First-principles data

| Formula | Case | Functional | Remark | Result |
|---|---|---|---|---|
| Cr at the (11-23)[1-100] symmetric tilt grain boundary in hcp Ru | substituting for Ru 0.6 Å from the boundary plane, one solute atom per 0.83 nm² | r2SCAN | this method missed its lab check | segregation energy relative to a substitutional site in bulk Ru (negative = favorable segregation) -0.29 eV |
| chlorine at the coincidence-lattice interface between Ru(0001) and the Ta-terminated (0001) face of WC-type TaN | one solute atom per 1.01 nm², matched at 16:13 surface cells, rotated by 13.9°, TaN strained by 2.2% and 2.2% | r2SCAN | not checked against measurements; an idealized interface, with no sites tried inside the TaN | segregation energy at the preferred site with respect to the substitutional position in bulk Ru (negative = exothermic) -1.37 eV |
| sulfur segregated at the Ru(0001)∥N-terminated wz-AlN(0001̄) coincidence interface | one solute atom per 0.76 nm², matched at 4:3 surface cells, rotated by 30°, AlN strained by 0.5% and 0.5% | r2SCAN | not checked against measurements; an idealized interface, with no sites tried inside the AlN | segregation energy at the preferred site with respect to the substitutional position in bulk Ru (negative = exothermic) -2.38 eV |
| Zn segregated to the coincidence interface between Ru(0001) and O-terminated alpha-quartz SiO₂(0001) | one solute atom per 0.82 nm², matched at 13:4 surface cells, rotated by 13.9°, SiO2 strained by -0.9% and -0.9% | RPBE | not checked against measurements; an idealized interface, with no sites tried inside the SiO2; may depend strongly on the coverage | segregation energy at the preferred site with respect to the substitutional position in bulk Ru (negative = exothermic) -0.68 eV |
| Pt at the coincidence interface of Ru(0001) with bcc Ta(110) | one solute atom per 0.76 nm², matched at 6:5 surface cells, rotated by 19.5°, Ta strained by 0.2% and -1.8% | PBEsol | not checked against measurements; an idealized interface, with no sites tried inside the Ta | segregation energy at the preferred site with respect to the substitutional position in bulk Ru (negative = exothermic) -0.48 eV |